First-principles data

- Fd-3m LaRu2(100) on Pnma Sb2Se3(100): r²SCAN+rVV10 with HSE06 band edges (remark: this method failed a lab check: a barrier's change between two metals on one substrate) Ec − EF at the interface 0.75 eV, EF − Ev at the interface 0.59 eV
- Hf2Ga/Ge(110) interface: r²SCAN with HSE06 band edges (remark: this method failed its lab check) Ec − EF at the interface 0.67 eV, EF − Ev at the interface -0.02 eV
- V2H on 6H-SiC(0001): r²SCAN with HSE06 band edges (remark: this method failed its lab check) Ec − EF at the interface 0.70 eV, EF − Ev at the interface 2.21 eV
- Pm-3m ScPt(111) on Pa-3 RuS2(100): r²SCAN+rVV10 with HSE06 band edges (remark: this method failed a lab check: a barrier's change between two metals on one substrate) Ec − EF at the interface 0.29 eV, EF − Ev at the interface 1.46 eV
- BeCu/F-terminated diamond(001) interface: r²SCAN with HSE06 band edges (remark: this method failed its lab check) Ec − EF at the interface 1.72 eV, EF − Ev at the interface 3.58 eV
- P63/mmc Pt2Si3(10-10) on Fm-3m AgCl(100): r²SCAN+rVV10 with HSE06 band edges (remark: this method failed a lab check: a barrier's change between two metals on one substrate) Ec − EF at the interface 1.59 eV, EF − Ev at the interface 0.77 eV
- Nb3Ga on diamond(111): r²SCAN with HSE06 band edges (remark: this method failed its lab check) Ec − EF at the interface 3.93 eV, EF − Ev at the interface 1.37 eV
- PdSb/GaN(000-1) interface: r²SCAN with HSE06 band edges (remark: this method failed its lab check) Ec − EF at the interface 1.61 eV, EF − Ev at the interface 1.54 eV